First-principles data

* ordered Mg0.4Cd0.6S0.6Te0.4 in R3m, rhombohedral: r2SCAN+D3(BJ) direction-averaged hole mass mh (harmonic mean) 0.366 mₑ
* Li2Ga2SeS3 in C2: r²SCAN direction-averaged hole mass mh (harmonic mean) 0.609 mₑ, median optical excitation energy 6.784 eV, alloy formation enthalpy from the I-42d parent compounds LiGaS2 and LiGaSe2 3.709 meV per atom
* BaScAgSe3 in P2_1/m, monoclinic: GGA-PBEsol direction-averaged hole mass mh (harmonic mean) 0.404 mₑ
* ordered InTe0.25Se0.375S0.375 in Cm, monoclinic, 2D form, layer count 2: r2SCAN+D3(BJ) direction-averaged hole mass mh (harmonic mean) 0.328 mₑ
* ordered Cd0.25Mg0.375Hg0.125Zn0.25S in C2, monoclinic: r²SCAN direction-averaged hole mass mh (harmonic mean) 0.479 mₑ, alloy formation enthalpy from the C2 parent compounds CdHg2ZnS4 and CdMg2ZnS4 -0.086 meV per atom
* In2Ga2SSe3 in Pm, sheet, 2 layers: mTASK direction-averaged hole mass mh (harmonic mean) 5.233 mₑ
* Sr2BiI in R-3m, rhombohedral: r²SCAN direction-averaged hole mass mh (harmonic mean) 0.456 mₑ
* CaMgC3 in Pmn2_1, orthorhombic: GLLB-SC direction-averaged hole mass mh (harmonic mean) 1.281 mₑ
* Ga8N2As3PSb2 in C2, monoclinic: GGA-PBEsol direction-averaged hole mass mh (harmonic mean) 0.135 mₑ, alloy formation enthalpy from the I-42m parent compounds Ga4NAs2Sb and Ga4NP2Sb 1.040 meV per atom
* Li2BrI in I-42d: r²SCAN direction-averaged hole mass mh (harmonic mean) 1.470 mₑ
* Fr2Te3 in Cmc2_1, orthorhombic: r²SCAN direction-averaged hole mass mh (harmonic mean) 1.423 mₑ
* Ba3Sr3BiSb2Cl3 in Cm, monoclinic: HSE direction-averaged hole mass mh (harmonic mean) 0.593 mₑ, alloy formation enthalpy from the R3m parent compounds BaSrSbCl and BaSrBiCl -0.449 meV per atom
* W2OsTe4 in P-1: HSE direction-averaged hole mass mh (harmonic mean) 0.467 mₑ
* ordered Bi2Sn0.5Si0.5O5 in Cm, monoclinic: SOGGA (remark: doubtful) direction-averaged hole mass mh (harmonic mean) 1.436 mₑ
* Pb2AuI7 in P-1: r²SCAN (remark: doubtful) direction-averaged hole mass mh (harmonic mean) 1.745 mₑ
* SbTeCl in P3m1, sheet, 1 layer: TASK direction-averaged hole mass mh (harmonic mean) 1.067 mₑ
* ordered Cs0.5K0.5InF3 in R3, rhombohedral: vdW-DF direction-averaged hole mass mh (harmonic mean) 2.124 mₑ, G_VRH 8.47 GPa, isotropic Young's modulus in the Voigt–Reuss–Hill (VRH) scheme 23.24 GPa, Γ-point frequency of the computational cell's topmost phonon branch 422.6 cm-1, isotropic Poisson ratio (VRH) 0.372, longitudinal sound velocity vl (polycrystalline) 3.227 km/s
* ordered GaP0.5As0.5 in P2_1/m, monoclinic: GGA-PBEsol direction-averaged hole mass mh (harmonic mean) 0.163 mₑ
* FrCrSe2 in R-3m: HSE direction-averaged hole mass mh (harmonic mean) 0.492 mₑ, highest spin moment of any atom 3.258 μB
* BaN3Br in P2_1/m, monoclinic: LDA (remark: doubtful) direction-averaged hole mass mh (harmonic mean) 1.233 mₑ
* CrGaSe3 in P2_1/m, monoclinic, 2D form, layer number N = 1: r2SCAN+rVV10 direction-averaged hole mass mh (harmonic mean) 0.478 mₑ, highest spin moment of any atom 3.045 μB
* ordered Sn0.5Ge0.5Se0.5S0.5 in Pc, monoclinic: r2SCAN+rVV10 direction-averaged hole mass mh (harmonic mean) 0.833 mₑ, alloy formation enthalpy from the P21/c parent compounds SnGeS2 and SnGeSe2 5.728 meV per atom
* PbCdI4 in C2/m, monoclinic, 2D form, layer number N = 1: rVV10 direction-averaged hole mass mh (harmonic mean) 0.796 mₑ
* RbSnCl3 in P2_1/m, monoclinic: GGA-PBEsol (remark: doubtful) direction-averaged hole mass mh (harmonic mean) 0.929 mₑ